Sn$_2$Pt$_3$Ni$_3$ in Pmmm by DFT (r2SCAN) => EFG V$_{zz}$ (Sn) -1.12 ×10²¹ V/m², Sn quadrupolar asymmetry parameter η$_Q$ 0.97
BaNiAl6 in P4/mmm by DFT (r2SCAN) => EFG V$_{zz}$ (Ba) 5.00 ×10²¹ V/m², Ba quadrupolar asymmetry parameter η$_Q$ 0.00, magnitude of e²qQ/h at the Ba site 28.5 MHz, highest nuclear quadrupole resonance frequency of barium 14.3 MHz, EFG V$_{zz}$ (Ni) -0.97 ×10²¹ V/m², Ni quadrupolar asymmetry parameter η$_Q$ 0.00
MnCo₂GaC in P4/mmm, no. 123 by DFT (r2SCAN) => EFG V$_{zz}$ (C) -0.65 ×10²¹ V/m², C quadrupolar asymmetry parameter η$_Q$ 0.39
CaS$_3$O$_{10}$ in P2$_1$/c by DFT (r2SCAN) => EFG V$_{zz}$ (Ca) 1.24 ×10²¹ V/m², Ca quadrupolar asymmetry parameter η$_Q$ 0.45, magnitude of e²qQ/h at the Ca site 1.22 MHz, highest nuclear quadrupole resonance frequency of calcium 0.256 MHz
GaNiMg$_4$ in I4/mcm by DFT (r2SCAN) => EFG V$_{zz}$ (Mg) 1.85 ×10²¹ V/m², Mg quadrupolar asymmetry parameter η$_Q$ 0.52, magnitude of e²qQ/h at the Mg site 8.89 MHz, highest nuclear quadrupole resonance frequency of magnesium 2.55 MHz, EFG V$_{zz}$ (Ga) -2.42 ×10²¹ V/m², Ga quadrupolar asymmetry parameter η$_Q$ 0.00
Mg3Ga4Ge2 in P-62m by DFT (r2SCAN) => EFG V$_{zz}$ (Mg) 0.29 ×10²¹ V/m², Mg quadrupolar asymmetry parameter η$_Q$ 0.41, magnitude of e²qQ/h at the Mg site 1.37 MHz, highest nuclear quadrupole resonance frequency of magnesium 0.400 MHz, EFG V$_{zz}$ (Ge) -6.60 ×10²¹ V/m², Ge quadrupolar asymmetry parameter η$_Q$ 0.00
V4Rh5In in P4/mmm by DFT (r2SCAN) => EFG V$_{zz}$ (In) -4.86 ×10²¹ V/m², In quadrupolar asymmetry parameter η$_Q$ 0.00, magnitude of e²qQ/h at the In site 90.8 MHz, highest nuclear quadrupole resonance frequency of indium 15.1 MHz
AlAgZr$_6$ in I4/mmm by DFT (r2SCAN) => EFG V$_{zz}$ (Ag) -0.47 ×10²¹ V/m², Ag quadrupolar asymmetry parameter η$_Q$ 0.00, EFG V$_{zz}$ (Al) -1.41 ×10²¹ V/m², Al quadrupolar asymmetry parameter η$_Q$ 0.00, magnitude of e²qQ/h at the Al site 4.99 MHz, highest nuclear quadrupole resonance frequency of aluminum 1.50 MHz
HfPd9Ag2 in P4/mmm by DFT (r2SCAN) => EFG V$_{zz}$ (Hf) -2.69 ×10²¹ V/m², Hf quadrupolar asymmetry parameter η$_Q$ 0.00, magnitude of e²qQ/h at the Hf site 220 MHz, highest nuclear quadrupole resonance frequency of hafnium 47.0 MHz, EFG V$_{zz}$ (Ag) 0.62 ×10²¹ V/m², Ag quadrupolar asymmetry parameter η$_Q$ 0.00
PbScO2F in P4mm by DFT (r2SCAN) => EFG V$_{zz}$ (O) 2.58 ×10²¹ V/m², O quadrupolar asymmetry parameter η$_Q$ 0.85, magnitude of e²qQ/h at the O site 1.60 MHz, highest nuclear quadrupole resonance frequency of oxygen 0.433 MHz, EFG V$_{zz}$ (F) 4.14 ×10²¹ V/m², F quadrupolar asymmetry parameter η$_Q$ 0.00
Ga$_3$CoSc in Pm$\bar{3}$m by DFT (r2SCAN) => EFG V$_{zz}$ (Sc) 3.46 ×10²¹ V/m², Sc quadrupolar asymmetry parameter η$_Q$ 0.00, magnitude of e²qQ/h at the Sc site 18.4 MHz, highest nuclear quadrupole resonance frequency of scandium 3.95 MHz, EFG V$_{zz}$ (Co) 3.25 ×10²¹ V/m², Co quadrupolar asymmetry parameter η$_Q$ 0.00
BaCa2Zn6 in P6/mmm by DFT (r2SCAN) => EFG V$_{zz}$ (Ba) -4.73 ×10²¹ V/m², Ba quadrupolar asymmetry parameter η$_Q$ 0.00, magnitude of e²qQ/h at the Ba site 27.0 MHz, highest nuclear quadrupole resonance frequency of barium 13.5 MHz, EFG V$_{zz}$ (Ca) -0.55 ×10²¹ V/m², Ca quadrupolar asymmetry parameter η$_Q$ 0.00
ordered Sr$_{0.75}$Ca$_{0.25}$FeO$_3$ in P4/mmm by r2SCAN+U => EFG V$_{zz}$ (Ca) -0.24 ×10²¹ V/m², Ca quadrupolar asymmetry parameter η$_Q$ 0.00, magnitude of e²qQ/h at the Ca site 0.232 MHz, highest nuclear quadrupole resonance frequency of calcium 0.050 MHz
Mg2Au4Ga in C2/m by DFT (r2SCAN) => EFG V$_{zz}$ (Mg) 1.03 ×10²¹ V/m², Mg quadrupolar asymmetry parameter η$_Q$ 0.21, magnitude of e²qQ/h at the Mg site 4.94 MHz, highest nuclear quadrupole resonance frequency of magnesium 1.47 MHz, EFG V$_{zz}$ (Ga) -4.09 ×10²¹ V/m², Ga quadrupolar asymmetry parameter η$_Q$ 0.19
FeTa$_2$B$_2$ in P4/mbm by DFT (r2SCAN) => EFG V$_{zz}$ (B) -0.21 ×10²¹ V/m², B quadrupolar asymmetry parameter η$_Q$ 0.63, magnitude of e²qQ/h at the B site 0.210 MHz, highest nuclear quadrupole resonance frequency of boron 0.112 MHz
Sn$_4$Pd$_2$La$_3$ in C2/m by DFT (r2SCAN) => EFG V$_{zz}$ (Pd) 9.22 ×10²¹ V/m², Pd quadrupolar asymmetry parameter η$_Q$ 0.43, magnitude of e²qQ/h at the Pd site 147 MHz, highest nuclear quadrupole resonance frequency of palladium 42.7 MHz